DFT results

low-density a-InGaZnO4 model with ρ = 5.24 g·cm⁻³, O atom (neighbours Ga at 1.83 Å (which has 3 O), Ga at 1.84 Å (4 O), Zn at 2.03 Å (4 O); 3.08 Å from the defect) at an O vacancy holding one H (charge 0; as H on metal; the missing O was bonded to 1 In, 1 Ga and 1 Zn; nearest metals In at 1.5 Å, Ga at 1.8 Å, Zn at 2.2 Å, Zn at 3.4 Å and Zn at 3.5 Å); LAK on r2SCAN geometries (remark: not checked against measurements; a learned potential made the glass; this form is never the stable one in HSE06); isotropic hyperfine interaction constant of the ¹⁷O nucleus: -82.0 MHz; oxygen-17 principal hyperfine parameter A of smallest magnitude: -71.0 MHz; principal ¹⁷O HFCC (middle in magnitude): -71.0 MHz; largest-magnitude principal component of the oxygen-17 hyperfine interaction: -103 MHz
a-In-Zn-O (cation ratio In:Zn = 1:5), O atom (neighbours Zn at 1.89 Å (which has 3 O), Zn at 1.97 Å (4 O), Zn at 2.01 Å (4 O), In at 2.23 Å (4 O); 3.37 Å from the defect) at an O vacancy holding one H (charge 0; as H on metal; the missing O was bonded to 3 In; nearest metals In at 2.1 Å, In at 2.2 Å, In at 2.8 Å, In at 3.5 Å and Zn at 3.6 Å); LAK on r2SCAN geometries (remark: not checked against measurements; a learned potential made the glass; it may ionize in a larger cell; this form is never the stable one in HSE06); isotropic hyperfine interaction constant of the ¹⁷O nucleus: -77.0 MHz; oxygen-17 principal hyperfine parameter A of smallest magnitude: -66.0 MHz; principal ¹⁷O HFCC (middle in magnitude): -66.0 MHz; largest-magnitude principal component of the oxygen-17 hyperfine interaction: -98.0 MHz
a-Ga-Zn-O (cation ratio Ga:Zn = 1:2), O atom (neighbours Ga at 1.84 Å (which has 4 O), Zn at 1.92 Å (3 O), Zn at 1.93 Å (4 O); 2.74 Å from the defect) at an O vacancy with one H 2.1 Å away (charge 0; as H on metal; the missing O was bonded to 1 Ga and 3 Zn; the metals nearest to the vacant site are Ga at 1.7 Å, Zn at 2.1 Å, Zn at 2.4 Å, Zn at 2.4 Å and Zn at 3.3 Å); DFT (r2SCAN) (remark: not checked against measurements; a learned potential made the glass; it may ionize in a larger cell; this form is never the stable one in HSE06); isotropic hyperfine interaction constant of the ¹⁷O nucleus: -115 MHz; oxygen-17 principal hyperfine parameter A of smallest magnitude: -106 MHz; principal ¹⁷O HFCC (middle in magnitude): -106 MHz; largest-magnitude principal component of the oxygen-17 hyperfine interaction: -132 MHz
amorphous 3:2:1 indium-gallium-zinc oxide, O atom (neighbours Ga at 1.85 Å (which has 3 O), Zn at 1.93 Å (4 O), In at 2.11 Å (5 O); 3.3 Å from the defect) at an O vacancy holding one H (charge 0; as H on metal; the missing O was bonded to 2 In, 1 Ga and 1 Zn; nearest metals Zn at 1.9 Å, Ga at 2.0 Å, In at 2.5 Å, In at 3.0 Å and In at 3.6 Å); DFT (r2SCAN) (remark: not checked against measurements; a learned potential made the glass; it may ionize in a larger cell; this form is never the stable one in HSE06); isotropic hyperfine interaction constant of the ¹⁷O nucleus: -107 MHz; oxygen-17 principal hyperfine parameter A of smallest magnitude: -98.0 MHz; principal ¹⁷O HFCC (middle in magnitude): -98.0 MHz; largest-magnitude principal component of the oxygen-17 hyperfine interaction: -126 MHz
amorphous 1:1:2 indium-gallium-zinc oxide, O atom (neighbours Ga at 1.87 Å (which has 3 O), Ga at 1.88 Å (4 O), In at 2.08 Å (4 O); 3.0 Å from the defect) at an O vacancy holding one H (charge 0; as H on metal; the missing O was bonded to 2 Ga and 1 Zn; nearest metals Ga at 1.5 Å, Zn at 2.0 Å, In at 3.0 Å, Zn at 3.2 Å and Zn at 3.3 Å); LAK on r2SCAN geometries (remark: not checked against measurements; a learned potential made the glass; this form is never the stable one in HSE06); isotropic hyperfine interaction constant of the ¹⁷O nucleus: -85.0 MHz; oxygen-17 principal hyperfine parameter A of smallest magnitude: -76.0 MHz; principal ¹⁷O HFCC (middle in magnitude): -77.0 MHz; largest-magnitude principal component of the oxygen-17 hyperfine interaction: -103 MHz
amorphous Ga-Zn oxide (Ga:Zn = 5:1), O atom (neighbours Ga at 1.86 Å (which has 5 O), Ga at 1.87 Å (3 O), Ga at 1.87 Å (4 O); 2.99 Å from the defect) at an O vacancy with one H 2.3 Å away (charge 0; as H on metal; the missing O was bonded to 3 Ga; the metals nearest to the vacant site are Ga at 1.8 Å, Ga at 2.0 Å, Ga at 2.2 Å, Ga at 3.1 Å and Zn at 3.4 Å); HSE06 on r2SCAN geometries (remark: not checked against measurements; a learned potential made the glass; this form is never the stable one in HSE06); isotropic hyperfine interaction constant of the ¹⁷O nucleus: -50.0 MHz; oxygen-17 principal hyperfine parameter A of smallest magnitude: -42.5 MHz; principal ¹⁷O HFCC (middle in magnitude): -43.0 MHz; largest-magnitude principal component of the oxygen-17 hyperfine interaction: -64.4 MHz
a-Ga-Zn-O (cation ratio Ga:Zn = 1:5), O atom (neighbours Ga at 1.79 Å (which has 4 O), Zn at 1.89 Å (3 O), Zn at 1.97 Å (4 O); 3.08 Å from the defect) at an O vacancy holding one H (charge 0; as H on metal; the missing O was bonded to 4 Zn; nearest metals Zn at 1.9 Å, Zn at 2.0 Å, Zn at 2.1 Å, Zn at 2.4 Å and Zn at 3.6 Å); HSE06 on r2SCAN geometries (remark: not checked against measurements; a learned potential made the glass; this form is never the stable one in HSE06); isotropic hyperfine interaction constant of the ¹⁷O nucleus: -40.4 MHz; oxygen-17 principal hyperfine parameter A of smallest magnitude: -30.2 MHz; principal ¹⁷O HFCC (middle in magnitude): -30.5 MHz; largest-magnitude principal component of the oxygen-17 hyperfine interaction: -60.5 MHz
a-In-Ga-O (cation ratio In:Ga = 1:2), O atom (neighbours Ga at 1.86 Å (which has 3 O), Ga at 1.87 Å (4 O), Ga at 2.33 Å (5 O); 3.0 Å from the defect) at an O vacancy with one H 3.7 Å away (charge 0; as H on metal; the missing O was bonded to 3 Ga; the metals nearest to the vacant site are Ga at 1.7 Å, In at 2.2 Å, In at 2.3 Å, In at 3.0 Å and Ga at 3.4 Å); LAK on r2SCAN geometries (remark: not checked against measurements; a learned potential made the glass; this form is never the stable one in HSE06); isotropic hyperfine interaction constant of the ¹⁷O nucleus: -20.8 MHz; oxygen-17 principal hyperfine parameter A of smallest magnitude: -13.3 MHz; principal ¹⁷O HFCC (middle in magnitude): -13.6 MHz; largest-magnitude principal component of the oxygen-17 hyperfine interaction: -35.7 MHz
a-Ga-Zn-O (cation ratio Ga:Zn = 2:1), O atom (neighbours Ga at 1.83 Å (which has 3 O), Ga at 1.88 Å (4 O), Zn at 2.17 Å (4 O); 3.16 Å from the defect) at an O vacancy holding one H (charge 0; as H on metal; the missing O was bonded to 2 Ga and 2 Zn; nearest metals Ga at 1.8 Å, Ga at 2.0 Å, Zn at 2.1 Å, Zn at 2.7 Å and Zn at 2.8 Å); DFT (r2SCAN) (remark: not checked against measurements; a learned potential made the glass; this form is never the stable one in HSE06); isotropic hyperfine interaction constant of the ¹⁷O nucleus: -54.2 MHz; oxygen-17 principal hyperfine parameter A of smallest magnitude: -47.2 MHz; principal ¹⁷O HFCC (middle in magnitude): -47.3 MHz; largest-magnitude principal component of the oxygen-17 hyperfine interaction: -68.1 MHz
amorphous 4:2:3 indium-gallium-zinc oxide, O atom (neighbours Zn at 1.90 Å (which has 4 O), Zn at 1.95 Å (4 O), In at 2.00 Å (4 O); 2.76 Å from the defect) at an O vacancy holding one H (charge 0; as H on metal; the missing O was bonded to 3 In; nearest metals In at 2.0 Å, In at 2.0 Å, In at 2.3 Å, Zn at 2.8 Å and Zn at 3.0 Å); HSE06 on r2SCAN geometries (remark: not checked against measurements; a learned potential made the glass; it may ionize in a larger cell; this form is never the stable one in HSE06); isotropic hyperfine interaction constant of the ¹⁷O nucleus: -27.0 MHz; oxygen-17 principal hyperfine parameter A of smallest magnitude: -13.4 MHz; principal ¹⁷O HFCC (middle in magnitude): -14.2 MHz; largest-magnitude principal component of the oxygen-17 hyperfine interaction: -53.2 MHz
am-Ga2O3, O atom (neighbours Ga at 1.81 Å (which has 4 O), Ga at 1.87 Å (5 O), Ga at 2.01 Å (5 O); 2.74 Å from the defect) at an O vacancy with one H 2.1 Å away (charge 0; as H on metal; the missing O was bonded to 2 Ga; the metals nearest to the vacant site are Ga at 1.2 Å, Ga at 2.2 Å, Ga at 3.2 Å, Ga at 3.5 Å and Ga at 3.5 Å); DFT (r2SCAN) (remark: not checked against measurements; a learned potential made the glass; this form is never the stable one in HSE06); isotropic hyperfine interaction constant of the ¹⁷O nucleus: -32.3 MHz; oxygen-17 principal hyperfine parameter A of smallest magnitude: -26.0 MHz; principal ¹⁷O HFCC (middle in magnitude): -26.6 MHz; largest-magnitude principal component of the oxygen-17 hyperfine interaction: -44.3 MHz
amorphous 1:2:1 indium-gallium-zinc oxide, O atom (neighbours Ga at 1.93 Å (which has 4 O), Ga at 1.97 Å (4 O), In at 2.34 Å (5 O), In at 2.36 Å (6 O); 3.12 Å from the defect) at an O vacancy holding one H (charge 0; as H on metal; the missing O was bonded to 1 In, 1 Ga and 1 Zn; nearest metals Zn at 1.7 Å, Ga at 2.0 Å, In at 2.6 Å, Ga at 3.1 Å and Ga at 3.3 Å); LAK on r2SCAN geometries (remark: not checked against measurements; a learned potential made the glass; it may ionize in a larger cell; this form is never the stable one in HSE06); isotropic hyperfine interaction constant of the ¹⁷O nucleus: -47.4 MHz; oxygen-17 principal hyperfine parameter A of smallest magnitude: -39.5 MHz; principal ¹⁷O HFCC (middle in magnitude): -39.9 MHz; largest-magnitude principal component of the oxygen-17 hyperfine interaction: -62.7 MHz